When the reaction [C2H5O]* + Ru(EtCp)2 → EtCp* + [C2H5O]Ru(EtCp) (Ru(EtCp)2 = bis(ethylcyclopentadienyl)ruthenium) at a full inhibitor layer of ethanol (bound by EtOH → C2H5O* + ½ H2; 5.4 per nm²) on Co (0001), bare (cell footprint 1.47 nm²) is calculated with r²SCAN+rVV10 (remark: an inhibitor lifts off the surface, over an unknown barrier; an unconfirmed saddle), the qB(reacting Co, TS) from Bader charge analysis is 0.03 e, the qB(reacting O, TS) from Bader charge analysis is -1.13 e and the qB(reacting Ru, TS) from Bader charge analysis is 0.81 e.
We ran r²SCAN+rVV10 on the reaction C6H6N* + H* → aniline at a full inhibitor layer of aniline (bound by aniline + OH* → C6H6N* + H2O; 3.6 per nm²) on wurtzite-structure (B4) CoO(0001) with 5.7 bridging OH per nm², standing in for the native oxide of cobalt (cell footprint 1.40 nm²) and found that its qB(reacting Co, TS) from Bader charge analysis is 1.24 e, its qB(reacting O, TS) from Bader charge analysis is -1.24 e, its qB(reacting H, TS) from Bader charge analysis is 0.55 e and its qB(reacting N, TS) from Bader charge analysis is -1.23 e.